DFT results

| Formula | System | Method | Remark | Result |
|---|---|---|---|---|
| amorphous SiO<sub>2</sub> bearing 4.1 silicon-bound CH<sub>3</sub> groups per square nanometer | C atom (in a molecule with no bond to the surface; bonded to 3 H and N; one of 8 alike) of intact adsorbed Sn(NMe2)4, coverage = 0.69/nm2 | HSE06 ΔSCF on r²SCAN+rVV10 geometries | not checked against measurements; one small patch, and a learned potential made the glass | core-level C 1s binding-energy shift (relative to C bonded to 3 H and N in gaseous Sn(NMe2)4) -0.56 eV |
| hydroxylated monoclinic HfO2(-111), with 2.3 terminal OH and 2.3 bridging OH per nm² | C atom (bonded to 2 H, C and Ga; one of 2 alike) of intact adsorbed GaEt3, coverage 0.76 per nm² | HSE06 ΔSCF on r²SCAN+rVV10 geometries | not checked against measurements | core-level C 1s binding-energy shift (relative to C bonded to 2 H, C and Ga in gaseous GaEt3) -1.21 eV |
| Ru(0001), with a quarter layer of O in hcp hollows (2×2) | C atom (bonded to 3 H and Si; one of 3 alike) of intact adsorbed SiMe3F, coverage 0.99 per nm² | RPBE ΔSCF on r²SCAN+rVV10 geometries | not checked against measurements; the hole is probably overscreened in this small cell | core-level C 1s binding-energy shift (relative to C bonded to 3 H and Si in gaseous SiMe3F, after adding the adsorbate-free surface's work function) -0.60 eV |